Computed values

compound & space group & functional & result & lab value \\
\hline
Cs₂KPbF₈ & P2/m & r2SCAN & hole mass (at 4° from c) 5.0 m_e; hole mass (along b) 32 m_e & - \\
MgP₂O₆ & C2/c & r2SCAN & shear modulus 45.7 GPa; Young's modulus 112 GPa; Poisson ratio 0.22; density 2.86 g/cm³; hydrostatic bulk modulus 65.0 GPa; universal anisotropy index 0.52 & MgP2O6 (amorphous): density = 2.43 g/cm³ (melt-quenched glass) \\
La₄Cu₆MnS₁₀ & P1̄ & r2SCAN & elastic constant (C45) -4.9 GPa; elastic constant (C46) -3.7 GPa; elastic constant (C56) 2.8 GPa & - \\
Rb₄SeS & P4/mmm & r2SCAN+rVV10 & formation energy -1.24 eV per atom & - \\